Within DFT (r2SCAN), the (0001) surface plane of rubidium scandium thorium selenide (RbSc₃Th₂Se₆) (space group P-3m1) is found to have a surface formation energy of 0.45 J/m2. The (21-34) surface plane of intermetallic Ti₆Ru₇Al (space group R-3) was studied in DFT (r2SCAN), where its surface formation energy equals 3.00 J/m2. Within DFT (r2SCAN), the (201) surface plane of Bi₂Ge₂S₅ (space group Pnma) (remark: may be polar) is found to have a surface formation energy of 0.20 J/m2. Within DFT (r2SCAN), the (100) surface of TlZnB5O10 (space group P21/c) is found to have a surface formation energy of 0.96 J/m2. The (110) surface of YIn7Ge7O24(CO4) (space group P1) was studied in DFT (r2SCAN), where its surface formation energy equals 1.00 J/m2. The (111) surface plane of nickel copper germanide (NiCu₆Ge) (space group P4/mmm) (ISPIN = 1) was studied in DFT (r2SCAN), where its surface formation energy equals 1.53 J/m2. The (112) surface plane of lutetium rhodium boride (LuRh₂B₂) (space group I4/mmm) was studied in DFT (r2SCAN), where its surface formation energy equals 1.94 J/m2. Within DFT (r2SCAN), the (41-50) surface of Re3Pt4 (space group P63/m) is found to have a surface formation energy of 2.35 J/m2. Within DFT (r2SCAN), the (101) surface of MnPt (space group P4/mmm) is found to have a surface formation energy of 1.76 J/m2. Within r2SCAN+rVV10, the (001) surface plane of silver zinc indium selenide (AgZnInSe₃) (space group Cm) is found to have a surface formation energy of 0.52 J/m2. The (101) surface of Cs2(N3)Br (space group I4/mmm) was studied in r2SCAN+rVV10, where its surface formation energy equals 0.27 J/m2. The (010) surface plane of palladium silicide (Pd₄Si) (space group Cmmm) was studied in DFT (r2SCAN), where its surface formation energy equals 1.37 J/m2.